Calculated properties

| compound | system | theory | remark | result |
|---|---|---|---|---|
| m-HfO2(-111) bearing 2.3 nm⁻² terminal and 2.3 nm⁻² bridging OH, then with Cl substituted for OH at 0.8 nm⁻² | recoil ejection of Hf from the surface, kick along the outward normal to the Hf atom, which has 6 Hf-O and 1 Hf-Cl bonds to the surface and lies 1.91 Å below the highest atom, 1.31 nm² cell at 0 K, one trajectory after a recoil of 23.75 eV | r2SCAN molecular dynamics | - | gain in potential energy (at 126.85 fs) 13.83 eV; gain in potential energy (at 176.4 fs) 16.29 eV; gain in potential energy (at 207.65 fs) 14.41 eV |
| reconstructed bare β-Si3N4(0001) | one impact of a neutral 5 eV H atom, incident along the normal, on a line that passes 1.78 Å from N 0.8 Å below the top and 0.46 Å from Si 1.9 Å below the top, slab at 0 K, depths below the host's highest atom, negative above it | r2SCAN molecular dynamics | one trajectory, not a mean | gain in potential energy (at 12.6 fs) 0.62 eV; gain in potential energy (at 14.8 fs) 0.25 eV; gain in potential energy (at 16.9 fs) 0.17 eV; gain in potential energy (at 19 fs) 0.22 eV; gain in potential energy (at 23.3 fs) 0.21 eV; gain in potential energy (at 25.4 fs) 0.19 eV |